Calculated properties

## ordered Mg₀.₅Cd₀.₅O (space group Pmmn), (010) surface plane, 9.0 Å thin film
MS0 results
remark: doubtful: it includes the strain energy of another functional's geometry
surface energy per unit area: 0.66 J m-2

## Ru₄RhAl₅ (space group P4/m), (110) surface plane, 9.4 Å thin film
r2SCAN+SOC results
remark: doubtful: it includes the strain energy of another functional's geometry
surface energy per unit area: 2.82 J m-2

## Ti₃CrN₄ (space group R-3m), (11-20) surface plane, 5.9 Å thin film
PET-OMat-S (machine-learned potential) results
surface energy per unit area: 2.42 J m-2

## CoPd2Ni4 (space group R3m), (11-20) surface, 3.9 Å film
DFT (PBEsol) results
surface energy per unit area: 2.27 J m-2

## In3Ga2P2As3 (space group Cm), (010) surface, 8.2 Å film
MACE-MPA-0 (machine-learned potential) results
surface energy per unit area: 0.50 J m-2

## barium copper sulfur fluoride (space group P4/nmm), (100) surface plane, 8.1 Å thin film
SevenNet-0 (machine-learned potential) results
surface energy per unit area: 0.29 J m-2

## Sc₂Zr₃C₄ (space group C2/m), (110) surface plane, 12.5 Å thin film
DFT (PBEsol) results
surface energy per unit area: 2.98 J m-2

## WPt₁₂ (space group Im-3), (001) surface plane, 7.4 Å thin film
DFT (PBEsol) results
surface energy per unit area: 2.06 J m-2

## HfTi₂Ge₂ (space group P4/mbm), (101) surface plane, 12.2 Å thin film
PET-OMAD-S (machine-learned potential) results
surface energy per unit area: 2.19 J m-2

## AuSnBi (space group F-43m), (110) surface plane, 4.8 Å thin film
HSE06 hybrid DFT results
remark: doubtful: it includes the strain energy of another functional's geometry
surface energy per unit area: 0.35 J m-2

## HgZn₂Te₃ (space group Cc), (010) surface plane, 13.2 Å thin film
r2SCAN meta-GGA results
surface energy per unit area: 0.23 J m-2

## kotulskite (PdTe) (space group P63/mmc), (10-10) surface, 14.4 Å film
PET-MAD-S 1.6 (machine-learned potential) results
surface energy per unit area: 0.42 J m-2

## ZrAgAl (space group P6₃/mmc), (11-20) surface plane, 4.5 Å thin film
rev-vdW-DF2 results
remark: doubtful: it includes the strain energy of another functional's geometry
surface energy per unit area: 1.49 J m-2

## FePt₂Zn (space group P4/mmm), (110) surface plane, 7.8 Å thin film
WC results
remark: doubtful: it includes the strain energy of another functional's geometry
surface energy per unit area: 2.28 J m-2

## WIr (space group P4/mmm), (110) surface plane, 7.8 Å thin film
PET-OMat-S (machine-learned potential) results
surface energy per unit area: 3.27 J m-2

## Zr₂Sn (space group P4/nmm), (100) surface plane, 4.1 Å thin film
DFT (PBEsol) results
surface energy per unit area: 1.77 J m-2